Simulation summary

Q: What does transition-state theory on HSE06-D3(BJ)//r²SCAN+rVV10 give for the reaction Ti(NMe2)4 → Ti(NMe2)3* + NMe2* (Ti(NMe2)4 = tetrakis(dimethylamido)titanium) on non-crystalline HfO2 with 6.7 surface OH groups per square nanometer (1.19 nm² surface unit cell, gas-phase pressure of 10 Pa) (remark: r2SCAN+rVV10 missed its lab check on sticking probabilities; a lower path may exist; includes a rearrangement of the surface; one patch of a glass that a learned potential made; with estimated vibrations)?
A: The decadic logarithm of the rate coefficient in s⁻¹ for reaction out of the adsorbed state at 250 °C is 3.3.

Task: estimate the HSE06 result for Al on Si's site next to interstitial Co in diamond cubic Si (Fd-3m) (charge 0, spin 1, about C3v symmetry, nucleus: Co with 1 Al at 2.42 Å and 9 Si at 2.47 to 2.77 Å, part of the defect and with the most spin) (remark: transition-metal guests' couplings missed their lab check; the orbital term is left out, and may be large).
Answer: principal component of A(⁵⁹Co) with the smallest absolute value -115 MHz, ⁵⁹Co principal A value (middle by magnitude) -134 MHz, largest-magnitude ⁵⁹Co principal HFCC A_ii -134 MHz and core contribution to the ⁵⁹Co Fermi-contact hyperfine constant -228 MHz

Q: What does DD-PBE0 give for an interstitial O2 molecule in amorphous In-Zn oxide (In:Zn = 1:3) (at a site beside a void where it rests at charge 0 as a triplet O2 molecule, with O bonded to Zn at 2.36 Å, and O bonded to Zn at 2.31 Å) (remark: a learned potential made the glass; not checked against measurements, and a related check on crystals missed; one site in one model; includes a lasting rearrangement of the glass)?
A: The effective U of the defect is 0.45 eV.

Task: estimate the ωB97M-V//ωB97X-D3(BJ) result for the gas-phase dissociation GeMe3(StBu)⁻ → GeMe2(StBu)⁻ + CH3 (remark: not checked against measurements; the ion is at best metastable).
Answer: D(0 K) 0.86 eV

Task: estimate the r²SCAN ΔSCF result for an In atom (with a share of the trapped electrons; neighbours O at 2.11, 2.19, 2.30 and 2.46 Å; nearest metal In at 2.93 Å; 3.68 Å from the defect) at interstitial H (charge -1; as a hydroxyl; nearest metals Ga at 2.3 Å, In at 2.5 Å, In at 2.7 Å, In at 2.7 Å and In at 2.9 Å) in non-crystalline In-Ga oxide of metal composition In:Ga = 1:1 (remark: not checked against measurements; a learned potential made the glass; metals trap two of the electrons, and in HSE06 such forms are almost never as stable as charge +1; without the cell's charged background, about 0.2 eV higher per unit of positive charge).
Answer: In 3d core-level binding energy shift relative to the In average in the defect-free film -0.61 eV

Q: What does RPBE//r²SCAN+rVV10 give for the ligand transfer F* + SiCl4 → Cl* + SiFCl3, which hands Cl to a top Al atom (originally bonded to 6 F; already with 2 Cl in place of as many F) on six-coordinate site of α-AlF3(01-12) (simulation cell with a 1.92 nm² cross-section parallel to the surface) (remark: r2SCAN+rVV10 missed its lab check on barriers; the products lie above the transition state; the saddle covers only part of the step)?
A: The barrier height measured from the adsorbed state is 1.09 eV and the transition state energy with respect to the separated reactants is 1.51 eV.

Q: What does r2SCAN give for a Ga atom (bonded to 4 O; 3.29 Å from the defect) at an O vacancy holding two H (charge 0; as two H on metals; the missing O was bonded to 4 Ga; nearest metals Ga at 1.8 Å, Ga at 2.1 Å, Ga at 2.2 Å, Ga at 2.3 Å and Ga at 3.2 Å) in amorphous Ga2O3 (remark: not checked against measurements; a learned potential made the glass; with the core hole its sign may differ)?
A: The Ga 1s binding energy shift in the initial-state approximation, relative to the Ga mean in the pristine film is 0.30 eV and the initial-state Ga 1s core-level binding energy shift relative to the same atom in the defect-free structure is 0.09 eV.

Task: estimate the B3LYP-D4/C-PCM result for the intermediate in the aqueous cleavage of the Si-F bond of Si(SiH3)3-F (a cluster model of silicon after a halogen's etch) by NH3 (3 further explicit waters, etchant at 1 mol/L, associative path; at this point: adduct).
Answer: interatomic distance r(Si-F) for the bond to the departing group 1.858 angstrom, internuclear separation R(Si–N) of the new bond 2.099 angstrom and angle of the new bond relative to the bond to the leaving group 180 degrees